MACE-MPA-0 (machine-learned potential) predicts that neutral Pt_Ni (site 2 of 3) in Ni3PtSi4 (space group Pm) (32-atom cell, from the pure elements) has an energy of formation of -0.18 eV.